Simulation summary

Within RPBE, Mn substituting for Ru at the Σ7 (321)[-111] symmetric tilt grain boundary in CsCl-type RuAl (one solute atom per 1.00 nm²) (remark: not checked against measurements) is found to have a min E$_{seg}$ vs. substitutional solute in bulk RuAl (E$_{seg}$ < 0: segregation favored) of -0.18 eV. Within r2SCAN, an O atom (bonded to 3 Ga; 2.92 Å from the defect) at an O vacancy with one H 3.3 Å away (charge -1; as H on metal; the missing O was bonded to 2 Ga and 1 Zn; the metals nearest to the vacant site are In at 1.5 Å, Ga at 1.8 Å, Zn at 2.1 Å, In at 3.2 Å and Ga at 3.3 Å) in amorphous phase of In-Ga-Zn-O with 1:2:1 cation stoichiometry (remark: such values missed their lab check; a learned potential made the glass; metals trap two of the electrons, and in HSE06 such forms are almost never as stable as charge +1) is found to have a ¹⁷O quadrupole coupling constant (C_Q) of 6.27 MHz and an asymmetry parameter η of the electric field gradient tensor of 0.34.